1. surface dissociation step CHOH* + * → HCO* + H* on Co/Si-terminated CoSi2(110): harmonic transition-state theory on r²SCAN+rVV10//rev-vdW-DF2 (remark: the same calculation in rev-vdW-DF2 missed its lab check on barriers) log10 of the forward rate constant in s⁻¹ at 200 °C 8.5, log10 of the forward rate constant in s⁻¹ at 300 °C 9.2, log10 of the forward rate constant in s⁻¹ at 400 °C 9.7, log10 k_b (s⁻¹ per site, unit coverages) at 300 °C 4.7
2. the reaction cyclo[C(CHCH)CCHCHCHCH]* + O* → cyclo[C(CCH)CCHCHCHCH]* + OH* on Ru(10-15): harmonic transition-state theory on RPBE//rev-vdW-DF2 log10 of the forward rate constant in site⁻¹ s⁻¹ at 200 °C and unit coverages -1.4, log10 of the forward rate constant in site⁻¹ s⁻¹ at 300 °C and unit coverages 1.2, log10 of the forward rate constant in site⁻¹ s⁻¹ at 400 °C and unit coverages 3.0, log10 k_b (s⁻¹ per site, unit coverages) at 300 °C 0.1
3. decomposition step of surface-bound cyclic C(CHC)CCHCHCH to cyclic C(CHC)CCCHCH plus adsorbed H on Ir(111): harmonic transition-state theory on r²SCAN+rVV10//rev-vdW-DF2 (remark: the same calculation in rev-vdW-DF2 missed its lab check on barriers) log10 of the forward rate constant in s⁻¹ at 200 °C 3.0, log10 of the forward rate constant in s⁻¹ at 300 °C 5.0, log10 of the forward rate constant in s⁻¹ at 400 °C 6.4, log10 k_b (s⁻¹ per site, unit coverages) at 300 °C 7.6
4. reaction SiH2N(CH3)2* → N(CH3)2* + SiH2* on Si/Ti-terminated C54-TiSi2(131) (axes a < b < c): harmonic transition-state theory on rev-vdW-DF2 (remark: this method missed its lab check on barriers) log10 of the forward rate constant in s⁻¹ at 200 °C 10.5, log10 of the forward rate constant in s⁻¹ at 300 °C 11.0, log10 of the forward rate constant in s⁻¹ at 400 °C 11.3, log10 k_b (s⁻¹ per site, unit coverages) at 300 °C 9.5